Q: What does ωB97M-V/SMD//B3LYP-D4 with no outer waters give for [TiCl4(H2O)2]− in water (six-coordinate octahedral, total spin 1/2)?
A: The Ti IAO atomic charge is 1.10 e, the mean IAO ligand charge ⟨q(Cl)⟩ is -0.60 e, the mean IAO partial charge on the H₂O ligands is 0.16 e, the q_IAO(most positive H) is 0.431 e and the Ti atomic spin density is 0.96.